Compound & Space group & Method & Remark & Total magnetic moment per atom [Bohr magnetons per atom] \\
\hline
Cd$_{4}$Sn$_{2}$Sr & No. 65 & DFT-r2SCAN & - & 0.00 \\
HfTa2N4 & Cmcm & DFT-r2SCAN & - & 0.00 \\
CrFeMgO$_{4}$ & No. 74 & r2SCAN+U & - & 0.29 \\
tarbuttite (HO$_{5}$PZn$_{2}$) & - & r2SCAN+rVV10 & - & 0.00 \\
In$_{2}$SSi & No. 122 & HSE06+D3 & - & 0.00 \\
Ag$_{2}$S$_{3}$SiTeZn & No. 1 & r2SCAN+rVV10 & - & 0.00 \\
Ag$_{2}$CdLa & No. 225 & DFT-r2SCAN & - & 0.00 \\
Hf10In3Sb3 & Fmm2 & r2SCAN+rVV10 & - & 0.00 \\
AsLaO$_{3}$ & No. 14 & r2SCAN+rVV10 & - & 0.00 \\
rock-salt HgTe & No. 225 & r2SCAN+rVV10 & - & 0.00 \\
ZnHf4N3 & P63/mmc & r2SCANh & - & 0.00 \\
Ag$_{8}$B$_{8}$C$_{31}$N$_{32}$Os & No. 1 & DFT-r2SCAN & - & 0.00 \\
Hf$_{4}$SbSc$_{2}$Sn & No. 38 & DFT-r2SCAN & the magnetic order is undecided & 0.07 \\
AlBa$_{2}$Si & No. 38 & DFT-r2SCAN & the magnetic order is undecided & 0.19 \\
Zr4MnBi2 & I4/mcm & DFT-r2SCAN & - & 0.00 \\
MnP-type GePd & No. 62 & revTPSS & - & 0.00 \\
HfMoSi & No. 62 & DFT-r2SCAN & - & 0.00 \\
AlBi6Y17O36 & P1 & r2SCANh & - & 0.00 \\
As$_{3}$Ge$_{2}$Si & No. 12 & DFT-r2SCAN & - & 0.00 \\
AuIn$_{3}$La$_{2}$ & No. 25 & r2SCAN+rVV10 & the magnetic order is undecided & 0.07 \\
IrLa$_{2}$Zn$_{3}$ & No. 8 & DFT-r2SCAN & - & 0.00 \\
MnRu$_{3}$ & No. 194 & DFT-r2SCAN & - & 0.29 \\
C$_{27}$N$_{27}$Ti$_{53}$Y & No. 1 & DFT-r2SCAN & - & 0.00 \\
InNi$_{7}$S$_{16}$ & No. 148 & DFT-r2SCAN & - & 0.08 \\
O$_{4}$Y$_{2}$ & No. 12 & DFT-HSE06 & - & 0.00 \\
O$_{19}$Sr$_{7}$W$_{4}$ & No. 12 & DFT-HSE06 & - & 0.00 \\
Cr3Si-type Nb$_{3}$Pt & - & DFT-r2SCAN & - & 0.00 \\
Ca16Sn15O46(CO2) & P-1 & r2SCANh & - & 0.00 \\
Ag$_{2}$Al$_{2}$SeTe$_{3}$ & No. 5 & r2SCAN+rVV10 & - & 0.00 \\
O$_{5}$Rb$_{2}$Ti$_{2}$ & No. 12 & r2SCAN+U & - & 0.00 \\
AlTe & P63/mmc & optB86b-vdW & - & 0.00 \\
Ca$_{2}$Rh & No. 225 & r2SCAN+rVV10 & - & 0.00 \\